DFT-r2SCAN predicts that the (11-20) surface plane of trigonal TlCdSbBr6 [P312] (7.1 Å thick film) has an ionization energy of 7.05 eV.
DFT-r2SCAN gives tetragonal gallium nickel antimonide Ga7NiSb8 [P-4m2] (large pair separation) a calculated widest gap near the Fermi level of 0.201 eV and a calculated gap between filled and empty levels of 0.000 eV.
DFT-r2SCAN predicts that the (001) surface plane of monoclinic indium gallium antimonide In2GaSb3 [C2/m] (16.8 Å thick film) has a work function of 4.46 eV.
HSE12s gives the (100) surface plane of tetragonal scandium ruthenium nickel silicide ScRuNiSi2 [I-4m2] (9.6 Å thick film) (remark: doubtful: it includes the strain energy of another functional's geometry) a surface energy of 2.28 J/m2.
DFT-PBEsol predicts that tetragonal FeRhNi2 intermetallic [I4/mmm] (remark: without LO-TO splitting) has a top optical phonon of 264 cm-1.
DFT-PBEsol gives tetragonal ordered Ta2.5Nb0.5In [I4/mmm] a density of states within about 0.4 eV of the Fermi level of 0.577 states/eV per atom, a shear modulus (Hill average) of 78.30 GPa, a Young's modulus (Hill average) of 203.1 GPa, a highest zone-centre vibration of the computed cell of 227.9 cm⁻¹, an energy of mixing from Ta3In and Nb3In in the P4/mmm structure of 5.836 meV/atom and a Poisson's ratio (Hill average) of 0.297.
DFT-HSE06 gives the (010) surface plane of orthorhombic sodium carbide NaC [Immm] (13.5 Å thick film) a surface energy of 0.53 J/m2.
PET-OMat-S (machine-learned potential) gives the (100) surface plane of tetragonal ordered PbS0.2Se0.4Te0.4 [I4mm] (9.3 Å thick film) a surface energy of 0.16 J/m2.
PET-OMAD-S (machine-learned potential) predicts that the (010) surface of La3Al2Sn2 [Immm] (6.8 Å film) has a surface energy of 0.84 J/m2.
rev-vdW-DF2 gives a Vac_S× center (site 3 of 3) in trigonal SbS [P-3m1] (cell size N_atoms = 36) a mean outward shift of the defect site's first shell of neighbours of -0.247 Å and a largest shift of a host atom of 0.340 Å.
DFT-r2SCAN gives the (11-20) surface of Pt3Ag [R-3m] (4.1 Å film) a calculated band gap of 0.00 eV.
DFT-HSE06 predicts that the (11-20) surface of VWTaC3 [P3m1] (7.6 Å film) has a work function of 4.16 eV.
DFT-HSE06 gives a Vac_Mg× center in rhombohedral magnesium indium nitride Mg2InN [R-3m] (28-atom simulation cell, with respect to the elemental phases) (remark: doubtful: it includes the strain energy of another functional's geometry) a defect formation energy of 3.10 eV.
DFT-r2SCAN predicts that Sn3Ge6Si14P [P1] (middle pair) has an interaction energy of the pair (negative for attraction) of 0.557 eV.
DFT-r2SCAN predicts that triclinic Nb5AsTe2 [P1] (middle pair) has a shortest distance between the two As atoms of 3.378 Å.
r²SCAN+SOC predicts that monoclinic OsRu2Pd4 intermetallic [C2/m] (remark: doubtful: it includes the strain energy of another functional's geometry) has an energy of formation of 0.16 eV/atom.
DFT-PBEsol predicts that the (001) surface plane of cubic CrN (4.1 Å thick film) (remark: not the ground state) has a calculated band gap of 0.00 eV.
DFT-r2SCAN gives the (100) surface of VCoPtPd [I-4m2] (7.5 Å film) (remark: doubtful: it includes the strain energy of another functional's geometry) a surface energy of 2.51 J/m2.
DFT-r2SCAN gives triclinic rubidium chloride RbCl3 [P-1] a calculated band gap of 2.59 eV.
DFT-PBEsol gives cubic titanium nitride Ti4N [Pm-3m] a lattice constant a of 4.120 Å, a density of 4.878 g/cm³, a mean distance to the nearest neighbour of 2.231 Å and a mean distance from Ti to its 2 nearest neighbours of 2.273 Å.
r²SCAN+SOC gives a neutral Ar interstitial in Ca6AuAg [I4/mmm] (32-atom cell, from the pure elements) (remark: doubtful: it includes the strain energy of another functional's geometry) a defect formation energy of 2.44 eV.
DFT-r2SCAN predicts that the (001) surface plane of tetragonal ScRu4Sn6 intermetallic [I-42m] (9.8 Å thick film) has a mean distance to the nearest neighbour of 2.656 Å, a distance between the film's outermost nuclei of 8.919 Å and a shortest distance between two atoms of 2.561 Å.
DFT-HSE06 gives the (010) surface of Mg3SeTe2 [Cc] (20.0 Å film) a calculated smallest direct gap of 3.221 eV.
DFT-PBEsol predicts that monoclinic TaNb2WMo4 intermetallic [P2/m] has a density of states within about 0.4 eV of the Fermi level of 0.562 states/eV per atom, a shear modulus (Hill average) of 104.1 GPa, a Young's modulus (Hill average) of 274.6 GPa, a highest zone-centre vibration of the computed cell of 262.1 cm⁻¹, an energy of mixing from TaNb3Mo4 and TaW3Mo4 in the P2/m structure of -11.15 meV/atom and a Poisson's ratio (Hill average) of 0.319.